compound	case	theory	remark	result
unsupported 4-cation-layer HfO2 (110) slab cleaved from the tetragonal P42/nmc phase	orientation given in the axes of a 3.6 × 3.6 × 5.2 Å cell, both faces clean, constrained to its original symmetry	PBEsol on r2SCAN+rVV10 geometries	not checked against measurements; keeps its phase only while its symmetry is held	surface energy (mean of both faces) 2.15 J m⁻²; E_rel (reference: bulk monoclinic P21/c) 1006.1 meV per cation; size of the vacuum-level shift from one face to the other 0.00 eV
free-standing wz-GaN(11-20) (bulk space group P6_3mc, thickness of 7 cation layers)	bare surfaces	r2SCAN on r2SCAN+rVV10 geometries	not checked against measurements	surface energy (mean of both faces) 1.97 J m⁻²; E_rel (ref. bulk WZ, P63mc) 501.3 meV per cation; size of the vacuum-level shift from one face to the other 0.00 eV
unsupported 6-cation-layer Hf0.5Zr0.5O2 (101) slab cleaved from the tetragonal P42/nmc phase	hkl relative to a 3.6 Å × 3.6 Å × 5.2 Å cell, alternating Hf and Zr cation planes, each surface covered with 2 H2O per 45 Å² cell	LDA on r2SCAN+rVV10 geometries	the same calculation in r2SCAN+rVV10 missed its lab check	surface energy (mean of both faces, relative to the crystal and free H2O at 0 K) 0.30 J m⁻²; adsorption energy per H2O relative to the bare film (negative if favorable) -1.613 eV
a free-standing (110) film of 8 cation layers cut from polar orthorhombic (Pca21) ZrO2	polar axis c, with 1 × (3 O replaced by 2 N) on each face per 37 Å² cell	r2SCAN on r2SCAN+rVV10 geometries	not checked against measurements	surface energy (mean of both faces, relative to the crystal and free NH3 and H2O at 0 K) 3.60 J m⁻²; E_rel w.r.t. bulk monoclinic P21/c, NH3(g) and H2O(g) at 0 K 1095.4 meV per cation; E_rel of the parent crystal (reference: bulk monoclinic P21/c) 50.0 meV per cation; energy to replace 3 O of the bare film with 2 N, using NH3 and producing H2O (negative if favored) 4.527 eV; size of the vacuum-level shift from one face to the other 0.01 eV